At the HSE06 level, a thin film exposing the (001) face of La3Y2Au3 (approximately 11 Å thick, indexed in the unit cell of the ordered structure) shows a theoretical band gap Eg of 0.00 eV.

At the mBEEF level, KRhSe2(11-20) (space group R3m) (7.7 Å thick film) shows a theoretical band gap Eg of 0.77 eV.

According to HSE06, Sc3RhAl3Sn2 (space group P-62m) has a theoretical band gap Eg of 0.00 eV.

According to HSE06, the (110) surface of Ta5Nb3 (space group P4/mmm) (7.0 Å film) has a theoretical band gap Eg of 0.00 eV.

At the HSE03 level, Zr2NbBi(110) (space group P4/mmm) (10.4 Å thick film) shows a theoretical band gap Eg of 0.00 eV.

At the HSE06 level, the (010) surface of La6NSe3S2 (space group C2/m) (6.1 Å film) shows a theoretical band gap Eg of 0.00 eV.

At the HISS level, AgAl3AsPTe2 (space group I212121) shows a theoretical band gap Eg of 1.61 eV.

At the HSEsol+SOC level, LuYO4(010) (space group Cm) (7.3 Å thick film) shows a theoretical band gap Eg of 3.95 eV.